Simulation summary

- bare Pt(111), surface Pt atom (bonded to 9 Pt, and to F of the adsorbate; level with the adsorbate-free surface's top heavy atom; one of 2 alike) beside reacted ClF3 (split into ClF (on Pt) and 2 × F (on Pt)), coverage 0.94 per nm²: r2SCAN+rVV10 (remark: other products may be lower) min. Pt-Pt bond distance 2.73 Å, maximum Pt–Pt bond length 2.87 Å, bond length between surface Pt and adsorbate F 2.03 Å